With r2SCAN ΔSCF on r2SCAN+rVV10 geometries, we obtain for a C atom (in CH4, which has no bond to the surface; bonded to 4 H) of reacted CH3 (turned into CH4 (with H from the slab, with no bond to the surface)) on Ru(0001) fully covered with fcc-site H (coverage 0.99 × 10¹⁴ cm⁻²) (remark: other products may be lower) a core-level C 1s binding energy (from the Fermi level, calibrated to one measured line) of 284.11 eV.

Calculations on a C atom (in C9H23Al2O2; bonded to 3 H and C; one of 4 alike) of the adsorbed product of the step O-SiMe3* + [AlMe2(OiPr)]2 → O-Al2Me3(OiPr)2* + SiMe4 (earlier: SiMe3(NMe2) binds at O-H and loses NMe2 as HNMe2) on OH-terminated α-cristobalite SiO<sub>2</sub>(101) bearing 4.9 single Si–OH groups per square nanometer (coverage 0.61 × 10¹⁴ cm⁻²) with HSE06 ΔSCF on r2SCAN+rVV10 geometries (remark: its lab check passed, but had no case like this; the product may have lower forms) yield a core-level C 1s binding energy (from the vacuum level of the adsorbate-free surface, calibrated to one measured line) of 290.39 eV.

With PBEsol ΔSCF on r2SCAN+rVV10 geometries, we obtain for a C atom (bonded to 3 H and Si; one of 4 alike) of intact adsorbed SiMe3(NHSiMe3) on uncovered (110) face of molybdenum (coverage 0.89 × 10¹⁴ cm⁻²) (remark: its lab check passed, but had no case like this; the hole is probably overscreened in this small cell; a charge-transfer final state, so the main line may lie higher) a core-level C 1s binding energy (from the Fermi level, calibrated to one measured line) of 285.00 eV.

Calculations on a C atom (bonded to H and 2 C; one of 5 alike) of intact adsorbed PhSH on bare Cu(111) (coverage 1.14 per nm²) with r2SCAN ΔSCF on r2SCAN+rVV10 geometries (remark: its lab check passed, but had no case like this) yield a core-level C 1s binding energy (from the Fermi level, calibrated to one measured line) of 284.58 eV.

With r2SCAN ΔSCF on r2SCAN+rVV10 geometries, we obtain for a C atom (bonded to H, O and 2 C) of intact adsorbed AlMe2(OiPr) on hydroxylated alpha-phase Al<sub>2</sub>O<sub>3</sub> (0001) with 15.3 × 10¹⁴ bridging OH groups per cm² (coverage 0.73 × 10¹⁴ cm⁻²) (remark: its lab check passed, but had no case like this) a core-level C 1s binding energy (from the vacuum level of the adsorbate-free surface, calibrated to one measured line) of 290.53 eV.

With r2SCAN ΔSCF on r2SCAN+rVV10 geometries, we obtain for a C atom (in C7H6O; bonded to H and 2 C; one of 5 alike) of reacted benzaldehyde (inserted into a surface Si-Si bond) on Si(100)-(2×1), with one OH and one H on each dimer, and every OH on the same side of the row (coverage 0.85 per nm²) (remark: its lab check passed, but had no case like this; other products may be lower) a core-level C 1s binding energy (from the vacuum level of the adsorbate-free surface, calibrated to one measured line) of 289.00 eV.

With r2SCAN ΔSCF on r2SCAN+rVV10 geometries, we obtain for a C atom (bonded to O and Mo; one of 5 alike) of intact adsorbed Mo(CO)6 on clean m-HfO<sub>2</sub>(-111) (coverage 0.76 × 10¹⁴ cm⁻²) (remark: its lab check passed, but had no case like this) a core-level C 1s binding energy (from the vacuum level of the adsorbate-free surface, calibrated to one measured line) of 291.94 eV.